Computed values

## NiCo3AgNb (R3m, no. 160), under biaxial strain of +1.5% in the (0001) plane
GGA-PBEsol results
density of states within about 0.2 eV of the Fermi level: 1.118 states/eV per atom
spin polarisation near the Fermi level: -45.68 %
largest spin moment on one atom: 0.869 μB
energy relative to the unstrained cell: 7.419 meV/atom
mean in-plane stress, positive in tension: 6.117 GPa

## Lu2O2Te (P-3m1, no. 164), under biaxial strain of -0.5% in the (10-10) plane
HSE results
lattice constant c: 7.050 Å
density: 9.488 g/cm³
mean distance to the nearest neighbour: 2.386 Å
shortest distance from Lu to its first shell of neighbours: 2.212 Å
longest distance from Lu to its first shell of neighbours: 2.274 Å
strain normal to the (10-10) plane: 0.372 %

## InAl3B2As6 (P3m1)
PET-OMat-S (machine-learned potential) results
bulk modulus: 72 GPa

## Ru4Sc2BCSi2 (Amm2, no. 38)
AM05 results
volume: 13 Å³/atom

## MgCaAsI (R-3m, no. 166)
r²SCAN+D3(BJ) results
formation energy: -1.5 eV/atom

## Ga7Hg (Fm-3m, no. 225)
DFT-LDA results
volume: 18 Å³/atom

## SnCd2S3 (P-3m1, no. 164)
GGA-PBEsol results
elastic constant C44: 36.11 GPa
Poisson's ratio (Hill average): 0.318
longitudinal speed of sound in a polycrystal: 4.484 km/s
transverse speed of sound in a polycrystal: 2.317 km/s
elastic Debye temperature: 279.7 K

## ThLi2GeSe4 (P2/m, no. 10), with the lattice vectors of Li2ThSnSe4
r²SCAN results
calculated band gap: 1.7 eV